Q: What does r²SCAN+rVV10 give for wurtzite-structure AlN with 16.7% of its cation sites occupied by B ((0001) film, equibiaxial strain -3%, one SQS realization, cell contents Al40B8N48) (remark: this method missed its lab check; linear only in small strains; functionals disagree widely)?
A: The kt2 (electromechanical coupling) is 0.4 %.